Simulation summary

* monoclinic zirconium(IV) oxide in P2₁/c, #14, complex formed by a substitutional F impurity at the O site and a substitutional N impurity at the O site (F_O–N_O), charge -1, spin 1/2, on the O site with 4 Zr at a mean 2.21 Å and the O site with 3 Zr at a mean 2.09 Å, about C1 symmetry, nucleus: Zr with 7 O at 2.08 to 2.26 Å, 3.24 Å from the atom with the most spin: r²SCAN on HSE06 geometries (remark: hardly checked against measurements for such a metal; much of the isotropic part may be the PAW potential's error; the isotropic part is numerically unsure by about 3 MHz; the orbital term is left out, and may be large; the isotropic part lacks core polarization; in a test radical the isotropic part was over 25% off the all-electron value) isotropic component of the ⁹¹Zr hyperfine tensor 28.5 MHz
* Ta₂AlC in P6₃/mmc, #194, Na interstitial (Naᵢ): optB86b-vdW on r²SCAN geometries (remark: not checked against measurements; it pushes an atom of Al off its site) dissolution energy of Na, referenced to bulk Na 4.63 eV
* reaction Sc(MeCp)3* + H* → Sc(MeCp)2* + MeCpH* on Sc/Si-terminated ScSi(010) (axes c < a < b), MeCpH: 1-methylcyclopentadiene: harmonic transition-state theory on RPBE//rev-vdW-DF2 (remark: the saddle is only one stage's, and another may be higher; DFT didn't follow the whole path) log10 of the reverse rate coefficient in s⁻¹ per surface site at 300 °C, for unit coverages of the reacting species 2.8
* RuSi (ruthenium monosilicide) in Pm-3m, #221, Rh impurity, chemical potentials bounded by the elemental phases or spontaneous vacancy formation, competing compounds not considered: optB86b-vdW on r²SCAN geometries (remark: not checked against measurements) activation energy for interstitial diffusion at equilibrium under Ru-rich conditions, referenced to the most stable site 7.40 eV, activation energy for interstitial diffusion at equilibrium under Si-rich conditions, referenced to the most stable site 8.00 eV